Simulation summary

| compound | symmetry | theory | result |
|---|---|---|---|
| Y₆Zn₂S₃ | No. 12 | r²SCAN | shear modulus 36.7 GPa; Young's modulus (Y) 93.0 GPa; Poisson's ratio 0.27; ρ_calc 4.73 g/cc; incompressibility K 66.6 GPa; elastic anisotropy index Aᵁ 1.0 |
| ZnTa2(P2O7)3 | P21/c | r²SCAN | electron band mass 8.10 m₀ |